Simulation summary

GGA-PBEsol predicts that hexagonal TaTiN2 (space group P6_3/mmc) has a crystal density of 10.79 g/cm3, an energy relative to competing phases of 49 meV atom⁻¹ and a DOS(EF) of 0.61 per eV per atom. r²SCAN gives the orthorhombic Ni2Fe (311) surface (space group Cmmm) a specific surface energy of 2.23 J m-2. r²SCAN predicts that orthorhombic Ca2LaO4F3 (space group Cmcm) has an incompressibility of 96 GPa. r²SCAN predicts that tetragonal Be2SiP2Se (space group I-4m2) (carriers: holes, per-atom: 0.1) has a r2SCAN Tc for p-type doping of 0.1 holes per atom of 11.4 K, a superconducting critical temperature Tc at a hole doping of 0.1 per atom (anisotropic theory, r2SCAN) of 12.2 K and an electron-phonon coupling strength calculated with r2SCAN at a hole concentration of 0.1 per atom of 0.74.